Computed values

DFT (PBE) run on TaSi₂(0 0 1) (space group Fddd), 8.7 Å film finished: WF = 4.33 eV; vs experimental value: TaSi2 (P6222): work function = 4.71 eV (298 K)
MACE-MPA-0 (machine-learned potential) run on WC-type NbN, O_N center, 1 in 18 finished: substitution energy E_sub = -0.68 eV
revPBE run on Al, (111) thin film, about 12 Å thick, with Cu for the outermost Al (remark: doubtful: the k-mesh, or the interpolation on it, may be too coarse) finished: mean density of states in a window of roughly ±0.2 eV centred on EF = 0.307 states/eV per atom
HSE06@PBE run on GeSiO₃ (space group R3̄), atomically thin sheet, 2 layers finished: E_vac − E_VBM = 6.14 eV
AM05 run on Sn₃Ge₈Si₃ (space group Cm) (remark: doubtful: it includes the strain energy of another functional's geometry) finished: E_form = 0.08 eV atom⁻¹
DFT-LDA run on YCoO3 (space group R-3c), (11-20) surface, 7.9 Å film finished: WF = 5.45 eV
r2SCAN+D3(BJ) run on alpha-BeBr₂, Xeᵢ⁰ center, 30-atom cell finished: maximum host-atom displacement = 1.727 Å
DFT (PBE) run on Si₄CGe₃ (space group Pm) finished: cell length a = 6.499 Å, cell length b = 3.774 Å, c = 12.35 Å
DFT-LDA run on Mg4SeTe3 (space group Cm), (010) surface, 9.0 Å film (remark: doubtful: it includes the strain energy of another functional's geometry) finished: specific surface energy = 0.42 J/m2
PBE+rVV10L run on TiSnS₃Se (space group P3m1), Bi_Sn center, 1 in 4 (remark: doubtful: it includes the strain energy of another functional's geometry) finished: substitution energy E_sub = 1.27 eV
DFT (PBEsol) run on ScIn6GaO12 (space group R3) finished: energy of mixing ΔE_mix (reference states: In₃GaO₆ and ScIn₃O₆, both in space group R32) = 2.272 meV atom⁻¹
DFT (PBEsol) run on CrBO3 (space group R-3c), Cl substituting for O, 16.7% Cl finished: cell length a = 4.801 Å, c = 15.42 Å, mean nearest-neighbor distance dNN of the dopant site = 1.858 Å, atomic volume change ΔΩ/Ω0 = 19.16 %
PBE+D3(BJ) run on Bi2Sb6Se5STe6 (space group Pm) finished: volume per atom = 29.1 Å³ per atom
DFT-LDA run on Y₄S₅O (space group P2₁2₁2) finished: CBM effective mass = 2.12 m_0
DFT (r2SCAN) run on rutile MgF₂ finished: calculated Eg = 7.93 eV; vs experimental value: band gap = 12.2 eV
PBEsol+D3(BJ) run on CdZnCl₄ (space group C2/m) finished: frequency of the lowest Γ-point optical mode (negative values denote imaginary frequencies) = 60.55 cm^-1